{"formula": "cubic PdRuYLa(1 1 0) slab", "sg": "No. 216", "case": "7.4 Å film", "xc": "HSE", "density of states within about 0.2 eV of the Fermi energy [states/eV per atom]": 0.407}
{"formula": "Zr8N2O3", "sg": "C2/m", "xc": "vdW-DF-cx", "density of states within about 0.4 eV of the Fermi energy [states/eV per atom]": 0.462}
{"formula": "Co2Rh4Ni5", "sg": "P-1", "xc": "r²SCAN", "remark": "doubtful", "mixing enthalpy with respect to P-1 Rh6Ni5 and P-1 Co6Ni5 [meV/atom]": -1.267}
{"formula": "orthorhombic NiYMg2(0 0 1) slab", "sg": "No. 63", "case": "12.3 Å film", "xc": "r²SCAN", "calculated E_gap [eV]": 0.00}
{"formula": "tetragonal Bi2SnGa2", "sg": "No. 139", "case": "Sb atom occupying a Bi lattice site, 1 in 10", "xc": "GGA-PBEsol", "energy of substitution [eV]": 0.07}
{"formula": "monoclinic strontium tungstate", "sg": "No. 15", "case": "Re atom occupying a W lattice site, 1 in 4", "xc": "GGA-PBEsol", "M_tot per cell [μB]": 1, "largest on-site spin moment [μB]": 0.390}
{"formula": "Y3RhPd2In2Sn", "sg": "Amm2", "xc": "r²SCAN", "mean atomic volume [A^3/atom]": 21.5}
{"formula": "tetragonal Ga4Rh5Ti(1 0 1) slab", "sg": "No. 123", "case": "11.5 Å film", "xc": "OFR2", "work function [eV]": 4.21}
{"formula": "tetragonal Ru2LaSi2N(1 0 0) slab", "sg": "No. 139", "case": "10.2 Å film", "xc": "LDA", "remark": "doubtful: it includes the strain energy of another functional's geometry", "surface energy [J m-2]": 2.21}
{"formula": "tetragonal Al2Ga8Zn", "sg": "No. 123", "xc": "r²SCAN", "lattice parameter along the a axis [Å]": 4.051, "lattice parameter c [Å]": 11.69}
{"formula": "cubic TcSi", "sg": "No. 198", "case": "Pb atom occupying a Si lattice site, 1 in 16", "xc": "LDA", "remark": "doubtful: it includes the strain energy of another functional's geometry", "energy of substitution [eV]": 3.91}
{"formula": "ScZr2Fe", "sg": "Pnma", "xc": "SCAN+rVV10", "density of states within about 0.4 eV of the Fermi energy [states/eV per atom]": 1.042}
{"formula": "orthorhombic FeTi3", "sg": "No. 63", "case": "neutral interstitial Fe, 24-atom cell, Fe-rich", "xc": "PET-OMat-S (machine-learned potential)", "E_f [eV]": 1.27}
{"formula": "trigonal Ag3CaSr2(10-10) slab", "sg": "No. 164", "case": "13.9 Å film", "xc": "PET-OMAD-S (machine-learned potential)", "surface energy [J m-2]": 0.57}
{"formula": "rhombohedral CrInO2", "sg": "No. 166", "case": "Hg atom occupying an In lattice site, 1 in 7", "xc": "GGA-PBEsol", "energy of substitution [eV]": 0.33}
{"formula": "tetragonal Sc2La2Ge2N(1 0 0) slab", "sg": "No. 139", "case": "6.5 Å film", "xc": "HSE", "work function [eV]": 3.17}
{"formula": "tetragonal GaPtIrMn", "sg": "No. 119", "xc": "r²SCAN", "density of states within about 0.4 eV of the Fermi energy [states/eV per atom]": 0.237, "largest on-site spin moment [μB]": 3.940}
{"formula": "hexagonal Al6AuCuLa6Si4", "sg": "No. 189", "xc": "PET-OMat-S (machine-learned potential)", "mean atomic volume [A^3/atom]": 22.4}
{"formula": "trigonal TaZr2Hf2S10", "sg": "No. 164", "case": "neutral H in an interstitial position, 45-atom cell, from the pure elements", "xc": "SevenNet-0 (machine-learned potential)", "remark": "doubtful: it includes the strain energy of another functional's geometry", "E_f [eV]": 0.48}
{"formula": "RuPt2CuAl2", "sg": "P-4m2", "case": "neutral Al interstitial, 24-atom cell", "xc": "r2SCAN+SOC", "density of states within about 0.4 eV of the Fermi energy [states/eV per atom]": 0.595}
{"formula": "trigonal Au2Ca2PSb(11-20) slab", "sg": "No. 156", "case": "6.7 Å film", "xc": "HSE", "E_vac − E_VBM [eV]": 4.68}
{"formula": "tetragonal Al8Pt", "sg": "No. 139", "case": "neutral He in an interstitial position, 27-atom cell", "xc": "MS1", "density of states within about 0.4 eV of the Fermi energy [states/eV per atom]": 0.343}
{"formula": "monoclinic NbHfLaN3(1 0 0) slab", "sg": "No. 11", "case": "16.7 Å film", "xc": "r²SCAN", "average nearest-neighbor distance [Å]": 2.212, "slab thickness between the outermost nuclei [Å]": 15.39, "shortest interatomic distance [Å]": 2.064}
{"formula": "cubic IrMoNbZr", "sg": "No. 216", "xc": "HLE17", "density of states within about 0.4 eV of the Fermi energy [states/eV per atom]": 0.648}
{"formula": "tetragonal Ti8N4O", "sg": "No. 115", "case": "neutral interstitial N, 26-atom cell, from the pure elements", "xc": "TM", "remark": "doubtful: it includes the strain energy of another functional's geometry", "E_f [eV]": -3.53}
{"formula": "cubic GaAgSc2", "sg": "No. 225", "case": "neutral C in an interstitial position, 32-atom cell", "xc": "HSE", "density of states within about 0.4 eV of the Fermi energy [states/eV per atom]": 0.452}
{"formula": "trigonal Mo2WS3Se3", "sg": "No. 156", "case": "Te atom occupying a Se lattice site (site 2 of 3), 1 in 12", "xc": "r2SCAN+D3(BJ)", "lattice parameter along the a axis [Å]": 3.241, "lattice parameter c [Å]": 19.16, "mean dopant–neighbour distance over the 3 closest atoms [Å]": 2.686, "relative change in volume per atom [%]": 1.132}
{"formula": "PtPdSi2", "sg": "Pmc21", "xc": "GGA-PBEsol", "softest optical mode frequency at q = 0 (negative if unstable) [cm^-1]": 55.88}
{"formula": "rhombohedral Al4Ta2Ti8C5Cl", "sg": "No. 160", "case": "middle pair", "xc": "GGA-PBEsol", "remark": "doubtful: the reference from which the result counts may be unsound", "pair interaction energy E_int (negative values indicate attraction) [eV]": 0.335}
{"formula": "monoclinic RhK2Rb2O4", "sg": "No. 12", "xc": "r2SCAN0", "calculated maximum gap around the Fermi energy [eV]": 3.567, "calculated ε(lowest unoccupied) − ε(highest occupied) [eV]": 3.567, "largest on-site spin moment [μB]": 1.597}
{"formula": "rhombohedral MgPSe3", "sg": "No. 148", "case": "sheet, 1 layer", "xc": "MVS", "E_vac − E_CBM [eV]": 3.70}
{"formula": "LaYPd6", "sg": "P4/mmm", "case": "neutral Pd vacancy (next to 8 Pd and 4 Y), 32-atom cell, from the pure elements", "xc": "r²SCAN", "remark": "doubtful", "E_f [eV]": 1.75}